Computed values

Calculations on a Co(Ga) center in monoclinic IGZO (P2/m) (Ga and Zn ordered in rows, charge -1, spin 3/2, about Cs symmetry, nucleus: O with 1 Co at 2.02 Å and 3 In at 2.16 to 2.19 Å, 2.02 Å from the atom with the most spin) with r2SCAN on HSE06 geometries (remark: in a test radical the isotropic part was over 25% off the all-electron value) yield an isotropic ¹⁷O hyperfine coupling a of -16.6 MHz and an axial ¹⁷O hyperfine coupling b (A∥ = a + 2b) of -2.27 MHz.

Calculations on polar orthorhombic (Pca21) HfO2 with Mg on 3.12% of the cation sites and Nb on 6.25% of the cation sites (stress-free, one quasi-random Hf29Nb2MgO64 cell, single domain, axis 1 the long one and 3 along the polarization as counted from fluorite) with r²SCAN (remark: not checked against measurements) yield an elastic constant C44 of 93 GPa, an elastic constant C55 of 88 GPa and an elastic constant C66 of 130 GPa.

With optB88-vdW//rev-vdW-DF2, we obtain for the elementary step MoI4* + * → MoI3* + I* on Mo5Si3(110) with Si termination (remark: this method puts whole depositions too far uphill) a reaction energy (each species adsorbed separately) of -2.23 eV.

Calculations on the dissociation of adsorbed CH3CH2I into adsorbed C2H5 and I on Cl-precovered Ir(111) (7.8 Cl atoms per nm²) (surface cell area 1.03 nm²) with harmonic transition-state theory on optB88-vdW//rev-vdW-DF2 (remark: the same calculation in rev-vdW-DF2 missed its lab check on clean surfaces' barriers; the layer rearranges into a higher form than its reference, and a lower one may exist; the barrier may be too high, as the path starts above the reactants' lowest state; the search may have missed a lower arrangement of the layer; a lower path, on which other bonds change too, may exist) yield a log10 of the backward rate constant in s⁻¹ (300 °C, per site at unit coverages) of -2.1.